With r²SCAN+rVV10 shifted to the HSE06 gap, we obtain for AgBr₆GdNa₂ [C2] a refractive index at long wavelengths of 1.77, an electronic permittivity of 3.14, a refractive index at 589 nm of 1.80, a birefringence at long wavelengths of 0.019, a birefringence at 589 nm of 0.021 and a Abbe number of 39.

Calculations on ClF₅In₂Si [I4mm] with r²SCAN shifted to the HSE06 gap yield a refractive index at long wavelengths of 1.80, an electronic permittivity of 3.24, a refractive index at 589 nm of 1.86, a birefringence at long wavelengths of 0.027, a birefringence at 589 nm of 0.026 and a Abbe number of 19.

Calculations on Br₆Tl₂W [I4/m] with r²SCAN+U+rVV10 shifted to the HSE06 gap yield a refractive index at long wavelengths of 2.34, an electronic permittivity of 5.49, a refractive index at 589 nm of 2.89, a birefringence at long wavelengths of 0.143, a birefringence at 589 nm of 0.804 and an onset of direct absorption at 1 per μm of 1.87 eV.

Calculations on CsPbHoBr6 [P312] with r²SCAN+rVV10 shifted to the HSE06 gap yield a refractive index at long wavelengths of 1.83, an electronic permittivity of 3.35, a refractive index at 589 nm of 1.88, a birefringence at long wavelengths of 0.037, a birefringence at 589 nm of 0.046 and a Abbe number of 22.

Calculations on AcCrO3 [Pm-3m] with r²SCAN+U shifted to the HSE06 gap yield a refractive index at long wavelengths of 2.15, an electronic permittivity of 4.61, a refractive index at 589 nm of 2.19, a Abbe number of 39, an onset of direct absorption at 1 per μm of 4.71 eV and a computed onset above band gap of 0.35 eV.

With r²SCAN shifted to the HSE06 gap, we obtain for Ca3C3Cl2 [Cmcm] a refractive index at long wavelengths of 2.18, an electronic permittivity of 4.77, a refractive index at 589 nm of 2.43, a birefringence at long wavelengths of 0.584, a birefringence at 589 nm of 0.999 and an onset of direct absorption at 1 per μm of 2.30 eV.

Calculations on Cs₂Se₄TiZn [Fddd] with r²SCAN+rVV10 shifted to the HSE06 gap yield a refractive index at long wavelengths of 2.16, an electronic permittivity of 4.65, a refractive index at 589 nm of 2.29, a birefringence at long wavelengths of 0.130, a birefringence at 589 nm of 0.176 and a Abbe number of 10.

Calculations on FeMg₃₀O₃₂V [P4/mmm] with r²SCAN+U shifted to the HSE06 gap yield a refractive index at long wavelengths of 1.72, an electronic permittivity of 2.96, a refractive index at 589 nm of 1.74, a birefringence at long wavelengths of 0.000, a birefringence at 589 nm of 0.001 and a Abbe number of 60.

With r²SCAN shifted to the HSE06 gap, we obtain for F₆KLiRe [P-31c] a refractive index at long wavelengths of 1.46, an electronic permittivity of 2.13, a refractive index at 589 nm of 1.47, a birefringence at long wavelengths of 0.013, a birefringence at 589 nm of 0.013 and a Abbe number of 71.

Calculations on Li3TbSc2Se6 [C2/m] with r²SCAN shifted to the HSE06 gap yield a refractive index at long wavelengths of 2.57, an electronic permittivity of 6.59, a refractive index at 589 nm of 2.80, a birefringence at long wavelengths of 0.154, a birefringence at 589 nm of 0.237 and an onset of direct absorption at 1 per μm of 3.03 eV.

Calculations on Au₃Sb₄Tb₃ [I-43d] with r²SCAN shifted to the HSE06 gap (remark: 4f levels left out) yield a refractive index at long wavelengths of 4.60, an electronic permittivity of 21.1, a refractive index at 589 nm of 5.22, an onset of direct absorption at 1 per μm of 1.25 eV, a computed onset above band gap of 0.31 eV and an onset of direct absorption at 10 per μm of 1.61 eV.

With r²SCAN+U shifted to the HSE06 gap, we obtain for BiCrGeO₅ [P-1] a refractive index at long wavelengths of 2.16, an electronic permittivity of 4.67, a refractive index at 589 nm of 2.22, a birefringence at long wavelengths of 0.055, a birefringence at 589 nm of 0.059 and a Abbe number of 25.